crystal	space group	case	functional	result
Y₂Lu₂S₃O₃	C2	-	MACE-MPA-0 (machine-learned potential)	maximum zone-centre phonon frequency ω_max of the modelled cell 556.4 cm⁻¹
KLiHfN₂	P4̄m2	-	DFT-PBE	maximum zone-centre phonon frequency ω_max of the modelled cell 750.8 cm⁻¹
K₂TaNbO₆	Fm3̄m	-	DFT-PBE	maximum zone-centre phonon frequency ω_max of the modelled cell 866.4 cm⁻¹
CdAgAsO₄	Cmcm	-	DFT (LDA)	maximum zone-centre phonon frequency ω_max of the modelled cell 797.4 cm⁻¹
Ba2Pb2ZrNb3O12	I4mm	-	MACE-MPA-0 (machine-learned potential)	maximum zone-centre phonon frequency ω_max of the modelled cell 642.8 cm⁻¹; alloy formation enthalpy from the P4/mmm parent compounds BaPbNb₂O₆ and BaPbZr₂O₆ 9.662 meV per atom
Cd4TeSe3	P-43m	-	MACE-MPA-0 (machine-learned potential)	maximum zone-centre phonon frequency ω_max of the modelled cell 154.1 cm⁻¹; alloy formation enthalpy from the F4̄3m parent compounds CdTe and CdSe 14.61 meV per atom
CsCdI₃	Pm3̄m	-	DFT (LDA)	maximum zone-centre phonon frequency ω_max of the modelled cell 140.3 cm⁻¹
MgZn₃O₄	Amm2	-	DFT-PBE	maximum zone-centre phonon frequency ω_max of the modelled cell 560.1 cm⁻¹; alloy formation enthalpy from the P42/mnm parent compounds ZnO and MgO -4.572 meV per atom
MgZnLa4O8	Cmmm	-	SevenNet-l3i5 (machine-learned potential)	maximum zone-centre phonon frequency ω_max of the modelled cell 665.1 cm⁻¹
In₂AsP	P4̄m2	-	PBE+D3(BJ)	maximum zone-centre phonon frequency ω_max of the modelled cell 308.5 cm⁻¹; alloy formation enthalpy from the F4̄3m parent compounds InAs and InP 6.529 meV per atom
Ga₂TeS	-	ultrathin sheet	DFT-r2SCAN	maximum zone-centre phonon frequency ω_max of the modelled cell 311.9 cm⁻¹
YSc₂InAlN₅	Imm2	-	SevenNet-l3i5 (machine-learned potential)	maximum zone-centre phonon frequency ω_max of the modelled cell 644.1 cm⁻¹